[r2SCAN with HSE06 band edges] Ba2ZnN2 [I4/mmm, no. 139], Ba vacancy (remark: further charges may be stable): (2+/2-) transition level above the valence band = 0.64 eV, (2+/2-) transition level below the conduction band = 0.64 eV
[r2SCAN meta-GGA] La2RhGa [P21/m], (001) surface, ending in La over Ga: surface energy σ = 0.90 J m-2
[r2SCAN with HSE06 band edges] Bi2O2(SeO4) [Ccce, no. 68], interstitial O (remark: further charges may be stable): number of singly occupied orbitals in the +2 charge state = 2, number of singly occupied orbitals in the +1 charge state = 1, number of singly occupied orbitals in the 0 charge state = 0.00, number of singly occupied orbitals in the -2 charge state = 0.00
[r2SCAN meta-GGA] Mg3PdAu2Ga3(11-20) surface [P-62m, no. 189], terminated by a half layer of Ga, with 2 Ga beneath: electron work function = 4.30 eV
[r2SCAN with HSE06 band edges] thortveitite-type lutetium disilicate, substitutional Zr impurity at the Lu site, at the defect's most favorable μ limit: formation energy (charge +1, Fermi level at VBM) = -3.79 eV, formation energy (charge 0, Fermi level at VBM) = 1.46 eV, formation energy (charge -1, Fermi level at VBM) = 8.10 eV
[r2SCAN with HSE06 band edges] calcium thiocyanate (Ca(SCN)2) [C2/c, no. 15], substitutional Li impurity at the Ca site (remark: further charges may be stable): PL band width W(300 K) for electron capture by the 0 state = 0.59 eV
[r2SCAN meta-GGA] Ca4Fe9O17(100) surface [C2, no. 5], terminated by a half layer of O, with FeO beneath: electron work function = 4.87 eV
[r2SCAN with HSE06 band edges] TiSnO4 [Cm, no. 8], substitutional N impurity at the O site, crystallographic site 2a located at 0.79, 0, 0.45: number of singly occupied orbitals in the +3 charge state = 0.00, number of singly occupied orbitals in the +1 charge state = 0.00, number of singly occupied orbitals in the 0 charge state = 1, number of singly occupied orbitals in the -1 charge state = 0.00
[HSE06 hybrid DFT] palmierite-type barium orthovanadate, substitutional C impurity at the O site, multiplicity 6, Wyckoff letter c, fractional position 0, 0, 0.33: (1-/2-) double acceptor level above the valence band = 3.90 eV, (1-/2-) double acceptor level below the conduction band = 1.49 eV
[HSE06 hybrid DFT] BaAl2Se4(011) surface [Cccm, no. 66], terminated by 2 Se, with BaAl2 beneath, from the bulk band edges: ionisation energy = 6.69 eV
[r2SCAN with HSE06 band edges] MgBeS2 [I-42d, no. 122], substitutional Al impurity at the Be site, at the defect's most favorable μ limit: formation energy (E_F = E_g/2) = -0.57 eV
[r2SCAN+rVV10 with HSE06 band edges] Sr3AlSb3 [Cmce, no. 64], substitutional Si impurity at the Al site, at the defect's most favorable μ limit: formation energy (E_F = E_g/2) = 0.58 eV